DFT results

According to r2SCAN, diffusion of the pair of substitutional Cl and a vacancy on Al sites along the coincidence interface of Al3Sc(111) with N-terminated WC-type TaN(0001) (matched at 1:4 surface cells, rotated by 0°, TaN strained by -1.6% and -1.6%) (remark: this method missed its lab check; an idealized interface) has a segregation energy relative to the same defect in bulk Al3Sc (negative = favourable) of -1.22 eV.